Q: What does r2SCAN give for Nb2CrB2 (P4/mbm) (remark: the magnetic order is undecided)?
A: The largest local moment is 0.34 μB, the magnetization is 0.03 T, the absolute value of the spin polarization at EF is 35 % and the energy of the lowest non-ferromagnetic order relative to the ferromagnetic state is 2 meV per magnetic atom.

Q: What does DD-r²SCANH with spin-orbit coupling give for thortveitite-type In2Si2O7?
A: The computed band gap is 6.38 eV.

Q: What does r2SCAN give for rhombohedral TlZrSc2P2Se2 (#166)?
A: The net magnetic moment μ is 0.00 μB/atom.

Q: What does r²SCAN+rVV10 give for triclinic Y5Ge4Se14 (#1)?
A: The volume is 24.3 Å³ per atom.

Q: What does r2SCAN give for the orthorhombic Cu2Li4SbP (101) surface (#31)?
A: The surface energy is 0.43 J m-2.

Q: What does r2SCAN give for trigonal SnTi20GeS36 (#156)?
A: The net magnetic moment μ is 0.00 μB/atom.

Q: What does r²SCAN+U+rVV10 give for cobalt talc (Co3Si4O12H2) (#2) (remark: the magnetic order is undecided)?
A: The largest local moment is 2.62 μB, the magnetization is 0.47 T and the energy of the lowest non-ferromagnetic order relative to the ferromagnetic state is 0.0 meV per magnetic atom.

Task: estimate the PBEsol result for tetragonal scandium ruthenium silicide Sc2RuSi2 (#127).
Answer: volume 16.1 Å³ per atom

Q: What does HSE06 give for Ru2ZrPb (Fm-3m)?
A: The computed band gap is 0.16 eV.

Task: estimate the r2SCAN result for triclinic sodium indium niobium oxide Na26InNb7O32 (#1).
Answer: ρ 3.85 g/cm3, energy above the convex hull of competing phases 37 meV atom⁻¹ and E_coh 4.79 eV/atom

Task: estimate the r2SCAN result for tetragonal cesium copper molybdenum sulfide CsCuMoS4 (#82).
Answer: bulk modulus K 18 GPa

Q: What does derived from HSE06, and from the study of a defect (r²SCAN+rVV10, against HSE06's band edges) give for a Cs-on-Ba substitution in orthorhombic barium calcium hydride Ba2CaH6 (#62)?
A: The distance from the dopant's acceptor transition level to the nearer of the VBM and CBM is 1.75 eV.